According to HSE06, the Si_Ga–Ti_Ga pair in β-Ga2O3 in C2/m has a pairing energy for (Si_Ga-Ti_Ga) (q = +2) formed from Si_Ga (q = +1) + Ti_Ga (q = +1) (isolated defects minus complex) of -0.27 eV and a pairing energy for (Si_Ga-Ti_Ga) (q = +1) formed from Si_Ga (q = +1) + Ti_Ga (q = 0) (isolated defects minus complex) of 0.02 eV.